First-principles data

We ran r2SCAN on r2SCAN+rVV10 geometries on the reaction Al-O + H2 → Al-H + H-O of one molecule with one Al-O bond in Zr2Al2O7 (amorphous) (single site chosen for a low-energy product: bond length 1.81 Å, Al under attack bound to 5 O, departing O bound to 2 Al and 1 Zr with angles of 104° and 136° to that bond) (remark: barely checked against measurements; a learned potential made the glass; probably about 0.2 eV too low, to judge by coupled cluster on molecules; the search is unsure in glasses with a metal; the attacked bond doesn't fully break) and found that its saddle-point energy (isolated molecule + pristine glass taken as zero) is 1.87 eV and its Ea (from the molecule's lowest state next to the bond) is 0.81 eV.
When the reaction Si-F + H2S → Si-SH + HF of one molecule with one Si-F bond in FSG dielectric (SiOF) with [F] = 7 at.% (Si36F8O68) (single representative bond, r = 1.58 Å, attacked Si: r(Si-F) = 1.58 Å, r(Si-O) = 1.61/1.61/1.61 Å, leaving F: bound to 1 Si) is calculated with PBE0-D3(BJ) on r2SCAN+rVV10 geometries (remark: barely checked against measurements; the glass is a bond-switching model; probably about 0.2 eV too low, to judge by coupled cluster on molecules), the saddle-point energy (isolated molecule + pristine glass taken as zero) is 1.81 eV and the Ea (from the molecule's lowest state next to the bond) is 1.04 eV.
We ran r2SCAN+rVV10 on the reaction Si-O + HBr → Si-Br + H-O of one molecule with one Si-O bond in amorphous SiOC (9 at.% C, no H, modeled as Si42C10O64) (search over bonds of this kind, lowest result) (remark: barely checked against measurements; the glass is a bond-switching model; probably about 0.2 eV too low, to judge by coupled cluster on molecules) and found that its saddle-point energy (isolated molecule + pristine glass taken as zero) is -0.02 eV.
When the reaction Si-H + HBr → Si-Br + H2 of one molecule with one Si-H bond in amorphous SiC:H with a hydrogen content of 42 at.% (simulation cell Si40C44H60) (representative 1.48 Å bond, attacked Si with 1 H, 1 C and 2 Si neighbours, leaving H with 1 Si neighbours) is calculated with r2SCAN+rVV10 (remark: barely checked against measurements; the glass is a bond-switching model; probably about 0.2 eV too low, to judge by coupled cluster on molecules; the highest of 2 saddles; includes a lasting rearrangement of the glass; a higher saddle may lie on the way), the saddle-point energy (isolated molecule + pristine glass taken as zero) is 1.74 eV.
When the reaction As-Se + H2 → As-H + H-Se of one molecule with one As-Se bond in As2Se3 (amorphous) (for one representative 2.45 Å As–Se bond, attacked As coordinated by 3 Se, leaving Se by 2 As, As–Se–As angle 85°) is calculated with r2SCAN on r2SCAN+rVV10 geometries (remark: barely checked against measurements; a learned potential made the glass; probably about 0.2 eV too low, to judge by coupled cluster on molecules), the saddle-point energy (isolated molecule + pristine glass taken as zero) is 1.62 eV and the Ea (from the molecule's lowest state next to the bond) is 1.02 eV.
We ran r2SCAN on r2SCAN+rVV10 geometries on the reaction Hf-O + NH3 → Hf-NH2 + H-O of one molecule with one Hf-O bond in HfAl2O5 (amorphous) (attack at Hf in 6-fold O coordination, leaving O attached to 1 Al and 1 Hf with a bond angle of 161°, at one 1.95 Å bond selected for a low-energy TS) (remark: barely checked against measurements; a learned potential made the glass; other bonds change too; probably about 0.2 eV too low, to judge by coupled cluster on molecules; the search is unsure in glasses with a metal; the attacked bond doesn't fully break; includes a lasting rearrangement of the glass) and found that its saddle-point energy (isolated molecule + pristine glass taken as zero) is 1.12 eV.
We ran r2SCAN+rVV10 on the reaction Si-O + H2S → Si-SH + H-O of one molecule with one Si-O bond in organosilicate glass (SiCOH) in porous form (methyl:Si = 2:3, cell formula Si27C18O45H54) (cleavage of one 1.63 Å bond chosen for a low-lying product, between an attacked Si bonded to 3 O and 1 C and a leaving O bridging 2 Si at an angle of 151°) (remark: barely checked against measurements; the glass is a bond-switching model; probably about 0.2 eV too low, to judge by coupled cluster on molecules) and found that its saddle-point energy (isolated molecule + pristine glass taken as zero) is 1.50 eV and its Ea (from the molecule's lowest state next to the bond) is 1.90 eV.
When the reaction NH3(g) → NH2* + H* (dissociative adsorption; NH2 goes to the Ga atom and H to the N atom) at two bonded surface atoms (bare Ga and bare N) on clean GaN(10-10), with one Mg atom in the nearest like top site that isn't bonded to the site (1.32 nm² cell) is calculated with HSE06-D3(BJ)//r2SCAN+rVV10 (remark: r2SCAN+rVV10 missed its lab check on barriers), the relative energy of the transition state (zero = separated reactants) is -0.67 eV and the reverse barrier height Eb,rev is 1.68 eV.